DFT results

mBJ gives ordered Sn₀.₂₅Ge₀.₅Si₀.₂₅O₂ in Imm2 (4 GPa) a conduction-band effective mass of 0.33 m_e.
GLLB-SC gives In2GaP3 in Imm2 (+0.75% uniaxial strain along [100]) a conduction-band effective mass of 0.11 m_e.
PBEsol predicts that double perovskite Sr₂ZnTeO₆ in I4/m has a conduction-band effective mass of 0.35 m_e.
GLLB-SC gives ordered Cd₀.₅Zn₀.₅Te₀.₅Se₀.₅ in R3m a conduction-band effective mass of 0.10 m_e.
PBE predicts that B4PAs2Sb in Pmm2 has a conduction-band effective mass of 0.30 m_e.
r2SCAN gives KSrHfBiO₆ in F4̄3m a conduction-band effective mass of 0.37 m_e.
PBE gives CuNbO₃ in R3̄c (-2% axial strain in the [112̄0] direction) (remark: doubtful: the gap is so narrow that the bands may be inverted) a conduction-band effective mass of 0.47 m_e.
GFN1-xTB (tight binding) gives ordered Mo₀.₅W₀.₅S₀.₅Se₁.₅ in P3m1 (+3% axial strain in the [0001] direction) (remark: doubtful: it relaxed to a cell whose proportions differ from the given one's by over 8%) a conduction-band effective mass of 0.93 m_e.
PBE+D3(BJ) predicts that Hf3ZrS7Se in Cm (+2.4% uniaxial strain along [010]) has a conduction-band effective mass of 0.52 m_e.
PBE gives tetragonal γ-lithium aluminate (+1.6% biaxial strain parallel to (001)) a conduction-band effective mass of 0.46 m_e.
PBE gives ordered Ga₁.₅Al₀.₅O₃ in R3 (-1.5% biaxial strain parallel to (0001)) a conduction-band effective mass of 0.27 m_e.
GLLB-SC gives ordered W₀.₅Mo₀.₅Se₀.₇₅Te₁.₂₅ in P3m1 (+2% axial strain in the [0001] direction) a conduction-band effective mass of 0.44 m_e.
PBE gives Rb₄SnO₄ in P1̄ (+1% axial strain in the [100] direction) a conduction-band effective mass of 0.40 m_e.
GFN1-xTB (tight binding) predicts that zirconium disulfide in P2₁/c (remark: doubtful) has a conduction-band effective mass of 3.20 m_e.
PBE gives LaBiLu₂O₆ in P3̄m1 a conduction-band effective mass of 0.52 m_e.
PBE gives ordered LuTa₀.₅Nb₀.₅O₄ in P2 (-2.4% biaxial strain parallel to (010)) (remark: doubtful: the result may have an error that comes from the set-up or the analysis) a conduction-band effective mass of 4.26 m_e.